Simulation summary

Task: estimate the r2SCAN+rVV10 result for YRu<sub>3</sub>O<sub>9</sub> [Cmc2<sub>1</sub>].
Answer: density 5.54 g/cc, energy above the convex hull of competing phases 68 meV/atom and E<sub>coh</sub> per atom 5.45 eV/atom

Task: estimate the DFT (r2SCAN) result for BeSiAs<sub>2</sub> [Pmc2<sub>1</sub>].
Answer: density 4.10 g/cc, energy above the convex hull of competing phases 16 meV/atom and E<sub>coh</sub> per atom 3.82 eV/atom

Task: estimate the DFT (r2SCAN) result for MnCu<sub>3</sub>P<sub>2</sub> [R-3m].
Answer: density 5.67 g/cc, energy above the convex hull of competing phases 127 meV/atom, E<sub>coh</sub> per atom 3.74 eV/atom and electronic density of states at the Fermi level N(E<sub>F</sub>) 0.22 per eV per atom

Q: What does DFT (r2SCAN) give for B<sub>2</sub>TeO<sub>6</sub> [P-3]?
A: The density is 4.12 g/cc and the E<sub>coh</sub> per atom is 5.32 eV/atom.

Q: What does r2SCAN+rVV10 give for CsHf<sub>8</sub>Nb<sub>8</sub>Si<sub>16</sub>Sb<sub>9</sub>Te<sub>7</sub> [Cm]?
A: The density is 7.05 g/cc, the energy above the convex hull of competing phases is 44 meV/atom, the E<sub>coh</sub> per atom is 5.28 eV/atom and the electronic density of states at the Fermi level N(E<sub>F</sub>) is 0.23 per eV per atom.

Task: estimate the DFT (r2SCAN) result for Sc<sub>3</sub>ZrC<sub>3</sub> [I4<sub>1</sub>32].
Answer: density 4.13 g/cc, energy above the convex hull of competing phases 22 meV/atom, E<sub>coh</sub> per atom 6.51 eV/atom and electronic density of states at the Fermi level N(E<sub>F</sub>) 0.07 per eV per atom

Task: estimate the r2SCAN+U+rVV10 result for Ni(BF<sub>4</sub>)F [C2/c].
Answer: density 3.35 g/cc and energy above the convex hull of competing phases -5 meV/atom

Task: estimate the r2SCAN+rVV10 result for SrLa2Ni2B2ON2 [I4/mmm].
Answer: density 6.62 g/cc, energy above the convex hull of competing phases 31 meV/atom, E<sub>coh</sub> per atom 5.95 eV/atom and electronic density of states at the Fermi level N(E<sub>F</sub>) 0.38 per eV per atom

Q: What does r2SCAN+rVV10 give for Ca<sub>6</sub>MgRh<sub>2</sub> [Immm]?
A: The density is 2.99 g/cc, the energy above the convex hull of competing phases is 27 meV/atom, the E<sub>coh</sub> per atom is 3.21 eV/atom and the electronic density of states at the Fermi level N(E<sub>F</sub>) is 0.61 per eV per atom.

Q: What does DFT (r2SCAN) give for CoNiBeSi [P2<sub>1</sub>]?
A: The density is 6.44 g/cc, the energy above the convex hull of competing phases is 98 meV/atom, the E<sub>coh</sub> per atom is 4.87 eV/atom and the electronic density of states at the Fermi level N(E<sub>F</sub>) is 0.31 per eV per atom.

Task: estimate the r2SCAN+rVV10 result for Sr5Ta4O15 [P-3m1].
Answer: density 7.35 g/cc, energy above the convex hull of competing phases 14 meV/atom and E<sub>coh</sub> per atom 6.95 eV/atom

Q: What does DFT (r2SCAN) give for LaCoO3 [P21/m]?
A: The density is 6.39 g/cc, the energy above the convex hull of competing phases is 39 meV/atom and the E<sub>coh</sub> per atom is 5.96 eV/atom.
In experiments on LaCoO3 (R-3c), the density is 7280 kg/m³, or 7.28 g/cm³ (298 K, theoretical density from lattice constants).

Task: estimate the r2SCAN+rVV10 result for ordered Ta<sub>0.5</sub>Nb<sub>0.5</sub>Si<sub>2</sub> [F222].
Answer: density 7.36 g/cc, energy above the convex hull of competing phases 30 meV/atom, E<sub>coh</sub> per atom 6.22 eV/atom and electronic density of states at the Fermi level N(E<sub>F</sub>) 0.25 per eV per atom

Q: What does r2SCAN+rVV10 give for Ti3Cu2ZnGa6 [I4/mmm]?
A: The density is 7.21 g/cc, the energy above the convex hull of competing phases is 85 meV/atom, the E<sub>coh</sub> per atom is 3.92 eV/atom and the electronic density of states at the Fermi level N(E<sub>F</sub>) is 0.49 per eV per atom.

Q: What does DFT (r2SCAN) give for BaCa2H5F [P-62m]?
A: The density is 3.10 g/cc, the energy above the convex hull of competing phases is 63 meV/atom and the E<sub>coh</sub> per atom is 3.28 eV/atom.

Q: What does r2SCAN+rVV10 give for BaSr(TeO3)2 [P21]?
A: The density is 5.35 g/cc, the energy above the convex hull of competing phases is 13 meV/atom and the E<sub>coh</sub> per atom is 4.76 eV/atom.

Q: What does DFT (r2SCAN) give for CaMg<sub>2</sub>SbI<sub>3</sub> [P-3m1]?
A: The density is 3.92 g/cc, the energy above the convex hull of competing phases is 26 meV/atom and the E<sub>coh</sub> per atom is 2.90 eV/atom.

Task: estimate the DFT (r2SCAN) result for MoFeSi [F-43m].
Answer: density 7.17 g/cc, energy above the convex hull of competing phases 110 meV/atom and E<sub>coh</sub> per atom 5.21 eV/atom

Task: estimate the r2SCAN+rVV10 result for Ba<sub>8</sub>MnFe<sub>3</sub>S<sub>16</sub> [Pm].
Answer: density 4.25 g/cc, energy above the convex hull of competing phases 29 meV/atom, E<sub>coh</sub> per atom 4.70 eV/atom and electronic density of states at the Fermi level N(E<sub>F</sub>) 0.08 per eV per atom

Task: estimate the r2SCAN+rVV10 result for Al<sub>4</sub>Sb<sub>2</sub>Te<sub>2</sub>Se [Cmc2<sub>1</sub>].
Answer: density 4.20 g/cc, energy above the convex hull of competing phases 26 meV/atom and E<sub>coh</sub> per atom 3.59 eV/atom

Q: What does DFT (r2SCAN) give for HgSn<sub>6</sub>As<sub>2</sub> [Fd-3m]?
A: The density is 5.77 g/cc, the energy above the convex hull of competing phases is 62 meV/atom and the E<sub>coh</sub> per atom is 2.84 eV/atom.

Task: estimate the DFT (r2SCAN) result for Ba<sub>3</sub>Sr<sub>2</sub>V<sub>3</sub>O<sub>13</sub> [P-3].
Answer: density 4.55 g/cc and E<sub>coh</sub> per atom 5.95 eV/atom

Q: What does vdW-DF-cx give for CsNdTe<sub>2</sub> [P6<sub>3</sub>/mmc]?
A: The density is 5.44 g/cc and the energy above the convex hull of competing phases is 29 meV/atom.

Q: What does r2SCAN+rVV10 give for BaMg<sub>3</sub>(PO<sub>4</sub>)<sub>2</sub>(SO<sub>4</sub>) [P-3]?
A: The density is 3.71 g/cc and the E<sub>coh</sub> per atom is 5.44 eV/atom.

Q: What does DFT (PBEsol) give for Ni<sub>3</sub>Al<sub>2</sub>Sb<sub>2</sub> [R-3m]?
A: The density is 6.84 g/cc, the energy above the convex hull of competing phases is 68 meV/atom and the electronic density of states at the Fermi level N(E<sub>F</sub>) is 0.61 per eV per atom.

Task: estimate the r2SCAN+rVV10 result for LiBi<sub>3</sub>O<sub>3</sub>SIF [P2<sub>1</sub>/m].
Answer: density 7.71 g/cc, energy above the convex hull of competing phases 49 meV/atom and E<sub>coh</sub> per atom 3.80 eV/atom

Task: estimate the r2SCAN+D4 result for hexagonal GeSb4Te7 [P-3m1].
Answer: density 6.30 g/cc and energy above the convex hull of competing phases 4 meV/atom
Measurements on GeSb4Te7 (P-3m1) find a density of 6.503 g/cm³ (trigonal, calculated from lattice parameters).

Q: What does r2SCAN+rVV10 give for KAgSnTe<sub>2</sub> [Pnma]?
A: The density is 5.54 g/cc, the energy above the convex hull of competing phases is 22 meV/atom and the E<sub>coh</sub> per atom is 3.03 eV/atom.

Q: What does DFT (r2SCAN) give for Ti<sub>2</sub>Mo<sub>2</sub>MnAlSi<sub>2</sub> [I4/m]?
A: The density is 6.10 g/cc, the energy above the convex hull of competing phases is 90 meV/atom, the E<sub>coh</sub> per atom is 5.08 eV/atom and the electronic density of states at the Fermi level N(E<sub>F</sub>) is 0.56 per eV per atom.

Q: What does DFT (r2SCAN) give for tetragonal SmCo2P2 [I4/mmm]?
A: The density is 7.69 g/cc, the energy above the convex hull of competing phases is -16 meV/atom and the electronic density of states at the Fermi level N(E<sub>F</sub>) is 0.32 per eV per atom.

Q: What does DFT (r2SCAN) give for ScW<sub>2</sub>Mo [P4/nmm]?
A: The density is 11.83 g/cc, the energy above the convex hull of competing phases is 32 meV/atom, the E<sub>coh</sub> per atom is 6.37 eV/atom and the electronic density of states at the Fermi level N(E<sub>F</sub>) is 0.64 per eV per atom.

Task: estimate the DFT (r2SCAN) result for AlTi<sub>3</sub>N<sub>2</sub> MAX phase.
Answer: density 4.64 g/cc, energy above the convex hull of competing phases 15 meV/atom, E<sub>coh</sub> per atom 6.04 eV/atom and electronic density of states at the Fermi level N(E<sub>F</sub>) 0.50 per eV per atom